the gas-phase ligand-exchange reaction Ti(CH3)Cl3 + SiCl4 → TiCl4 + SiCl3CH3 was studied in ωB97X-D3(BJ), where its d(Ti-C) for the reacting bond of reactant 1 equals 2.01 Å, its Mayer bond order of the first reactant's reacting titanium–carbon bond equals 1.20, its Hirshfeld atomic charge on titanium in reactant 1 equals 0.45 e, its bond distance d(Si–Cl) (reactant 2, reacting bond) equals 2.02 Å, its Si-Cl Mayer BO (reacting bond, reactant 2) equals 1.25 and its Hirshfeld charge on Si in the second reactant equals 0.34 e.
Within ωB97X-D3(BJ), the reactant complex of the gas-phase ligand exchange Ti(N(CH3)2)3Cp + AlCl3 → Ti(N(CH3)2)3Cl + AlCpCl2 (singlet) is found to have a titanium–carbon distance for the bond that the reaction cleaves of 2.34 Å, a Mayer bond order of the Ti–C bond broken in the reaction of 2.10, an aluminum–chlorine distance for the bond that the reaction cleaves of 2.13 Å, a Mayer bond order of the Al–Cl bond broken in the reaction of 1.04, a d(Ti–Cl) for the bond formed by the reaction of 3.95 Å and a titanium-chlorine bond order from Mayer analysis for the bond that the reaction forms of 0.06.
Within ωB97X-D3(BJ), the gas-phase ligand-exchange reaction TiF4 + Ga(CH3)3 → Ti(CH3)F3 + Ga(CH3)2F is found to have a newly formed Ti–C bond distance in product 1 of 2.03 Å, a Mayer bond index for the Ti-C bond formed in the first product of 1.15, a q_Ti (Hirshfeld, product 1) of 0.74 e, a distance between the newly bonded Ga and F atoms in the second product of 1.78 Å, a Mayer bond order of the new Ga-F bond in the second product of 0.93 and a partial atomic charge of gallium in the second product (Hirshfeld method) of 0.59 e.